{"formula": "cubic perovskite AlBiO3", "sg": "Pm-3m", "xc": "GGA-PBEsol", "remark": "doubtful", "hole mass (harmonic mean over directions) [m_e]": 1.197}
{"formula": "CdFe2O4", "sg": "I41/amd", "case": "+4.5% shear strain between [110] and [001]", "xc": "r2SCAN meta-GGA", "mean distance to the nearest neighbour [Å]": 2.046, "shortest distance from O to its first shell of neighbours [Å]": 2.024, "longest distance from O to its first shell of neighbours [Å]": 2.162}
{"formula": "Al2O3", "sg": "R-3, No. 148", "lab value": "Al2O3 (phase not stated): band gap = 9.0 eV (approximate)", "xc": "TPSS", "theoretical band gap [eV]": 6.2}
{"formula": "O6SnSr2Zr", "sg": "P4/mmm, No. 123", "case": "at a pressure of 9 GPa", "xc": "GGA-PBE", "change in volume [%]": -5.253}